crystal & symmetry & case & functional & remark & result \\
\hline
[Ir(C2H3N3)(OH)(H2O)4]²⁺ complex in water & - & octahedral, singlet, ligand bound by 1 ring N, protonated at ring N; ligand, in any protonation state: 1,2,4-triazole & ωB97M-V/SMD//B3LYP-D4 with no outer waters & - & Wiberg bond order from Ir to the ligand's ring N 0.53; Wiberg bond order from Ir to hydroxide 0.58; lowest Wiberg bond order from Ir to water 0.28; highest Wiberg bond order from Ir to water 0.39 \\
iodine loss from adsorbed SiI2CH3 (SiI2CH3* → SiICH3* + I*) on the Mo/Si-terminated (110) slab of tetragonal MoSi2 & - & - & harmonic transition-state theory on rev-vdW-DF2 & this method missed its lab check on barriers; further bonds break past the saddle & log10 of the forward rate constant in s⁻¹ (200 °C) 11.2; log10 of the forward rate constant in s⁻¹ (300 °C) 11.6; log10 of the forward rate constant in s⁻¹ (400 °C) 11.8; log10 of the backward rate constant in s⁻¹ (300 °C, per site at unit coverages) 13.1 \\
P63mc GaN containing 1.2×10²¹ cm⁻³ of Y_Ga substitutional defects (2.78% of Ga sites) & - & periodic array of neutral dopants, at the undoped r2SCAN lattice, no spin-orbit coupling & LAK on r2SCAN geometries & not checked against measurements & theoretical band gap of the undoped host 2.704 eV; theoretical gap between the doped cell's filled and empty bands (at the sampled k-points) 2.792 eV \\
otherwise H-covered Ge(001)-2×1, with its top layer of Si & - & loss peak (mostly the Si-H stretch of SiH2 bonded to two Ge; the lower in wavenumber of 2 such) in the infrared difference spectrum (after less before, reacting groups only, field normal to the surface, 20 cm-1 line width) of the step Cl* + H* → HCl(g) (with both atoms from the first of two neighbouring top atoms that aren't dimerised (SiH-Cl and SiH-H); each site atom also has an outer H), 2.6 nm² cell & r2SCAN+rVV10 & not checked against measurements; the product may have lower forms & infrared intensity lost (per cell, as that of one line of the same height) 1.1 km/mol \\
bixbyite indium sesquioxide & - & vacancy-vacancy pair (v_O–v_In), on the In site with 6 O neighbours at a mean 2.19 Å, net spin 1 μB at charge +2 and 0 μB at charge +1 & HSE06 & one charge is never the lowest (negative U); a lower electronic state was found; the host also self-traps holes; such barriers missed their lab check, and real ones can be far lower & Marcus capture barrier (hole capture at charge +1) 0.01 eV \\
surface-bound Cl atom on the Si-terminated Mo3Si(110) slab & - & 1.5 Cl atoms/nm², most stable site & r2SCAN+rVV10 on rescaled rev-vdW-DF2 geometries & the same calculation in rev-vdW-DF2 missed its lab check on pure metals & adsorption energy (Cl taken from gaseous HCl minus ½ H2, negative if exothermic) -1.02 eV \\
IGZO & R3m, #160 & substitutional La impurity at the Ga site (La_Ga), ordered model, neutral, 1e20 defects/cm³ & PBEsol (partly with r2SCAN force constants) + T-matrix and Boltzmann transport & the same calculation in r2SCAN missed its lab check; the real, disordered material conducts heat much less well & mean phonon-defect scattering rate from the mass change alone (1.5 THz) 0.73 ns⁻¹ \\
cubic yttrium(III) oxide & - & substitutional Zn impurity at the Y site (Zn_Y), on the Y site with 6 O neighbours at a mean 2.28 Å, net spin 0 μB at charge -1 and 1 μB at charge -2 & HISS & it has rearranged away from the named sites; one charge is never the lowest (negative U); such values missed their lab check & relaxation energy (charge -1, from the geometry of charge -2) 1.84 eV \\